DFT results

At the r²SCAN+rVV10 with HSE06 band edges level, orthorhombic Y3Ge4(001) on a hexagonal LiO(0001) substrate (remark: this method failed a lab check: a barrier's change between two metals on one substrate) shows a Schottky barrier to the conduction band of 2.23 eV and a Schottky barrier to the valence band of 2.13 eV.
At the HSE06 + SOC level, In0.8125Ga0.1875P/Cd0.875Mg0.125S0.8125Te0.1875 on InP(110) shows a ΔE_v (In0.8125Ga0.1875P relative to Cd0.875Mg0.125S0.8125Te0.1875) of 0.515 eV, a calculated energy gap of In0.8125Ga0.1875P of 1.31 eV and a calculated energy gap of Cd0.875Mg0.125S0.8125Te0.1875 of 1.78 eV.
At the r²SCAN+rVV10 level, orthorhombic BaBr2(100) on rhombohedral Al2O3(01-12), fit 3 shows an ideal work of separation (W_sep) of 0.626 J m-2, a minimum interfacial distance of 2.56 Å and an interfacial dipole of 0.231 eV.
At the r²SCAN+rVV10 with HSE06 band edges level, orthorhombic Al4CO4(110) on hexagonal MoTe2(0001) shows a ΔE_v (Al4CO4 relative to MoTe2) of -1.84 eV and a ΔE_c (Al4CO4 relative to MoTe2) of 2.16 eV.
At the r²SCAN+rVV10 level, wurtzite-derived Zn2PN3(100) on orthorhombic ZnSiN2(010) shows an ideal work of separation (W_sep) of 3.71 J m-2, a minimum interfacial distance of 1.84 Å and an interfacial dipole of -1.47 eV.
According to r²SCAN+rVV10 with HSE06 band edges, a bilayer with GeS on top of WSe2 (remark: this method failed a lab check: barrier for holes) has a ΔE_v (WSe2 relative to GeS) of 0.238 eV.
According to r²SCAN+rVV10, Fm-3m Pd(111) on P-3m1 Ba5Nb4O15(0001) (remark: this method failed a lab check: work of separation) has an ideal work of separation (W_sep) of 0.764 J m-2.
At the r²SCAN+rVV10 with HSE06 band edges level, P63mc PbI2(0001) [4H polytype] on Fd-3m Ge(110), fit 2 shows a ΔE_v (PbI2 relative to Ge) of -1.97 eV and a ΔE_c (PbI2 relative to Ge) of -0.443 eV.
According to r²SCAN+rVV10, spinel Mg2GeO4(110) on cubic SrZrO3(110) has an ideal work of separation (W_sep) of 3.22 J m-2, a minimum interfacial distance of 1.78 Å and an interfacial dipole of 1.15 eV.
At the r²SCAN+rVV10 level, tetragonal BaWO4(101) on monoclinic Pb2O3(10-2) shows an ideal work of separation (W_sep) of 0.768 J m-2, a minimum interfacial distance of 2.40 Å and an interfacial dipole of -0.846 eV.
At the r²SCAN+rVV10 level, the Sn-terminated CaSnO3(010)–Pd(111) interface shows an interlayer distance at the interface of 1.97 Å.
At the r²SCAN+rVV10 level, CsCl-type NdHg(110) on fcc Cu(111), fit 2 shows an ideal work of separation (W_sep) of 2.50 J m-2, a minimum interfacial distance of 2.61 Å and a Φ(NdHg) − Φ(Cu) of -1.46 eV.